We ran r²SCAN+rVV10 on trigonal Cu2PdTe6 (copper palladium telluride) [P-31m, No. 162] (remark: metallic, and in good metals electrons carry most of the heat) and found that its bulk/shear modulus ratio is 2.80, its speed of longitudinal sound waves is 3.70 km s⁻¹, its transverse sound velocity is 1.82 km s⁻¹, its vm is 2.04 km s⁻¹, its Debye characteristic temperature is 212 K and its κph,min is 0.50 W m⁻¹ K⁻¹.